First-principles data

Task: estimate the r²SCAN+rVV10 result for a surface N atom (bonded to 2 Si, and to Hf of the adsorbate; 1.5 Å below the adsorbate-free surface's top heavy atom) beside the adsorbed product of the step Hf-N-H* + TaCl5 → Hf-N-TaCl4* + HCl (earlier: HfCl4 binds at N-H and loses Cl as HCl, then NH3 replaces the grafted group's Cl with NH2, releasing HCl (three times)) on (0001) surface of β-Si₃N₄ with NH₂ and NH coverages of 6.0 and 6.0 nm⁻² (coverage = 0.67/nm2) (remark: the product may have lower forms).
Answer: bond length N-Si 1.69 Å and bond length N-Hf (to the adsorbate) 2.10 Å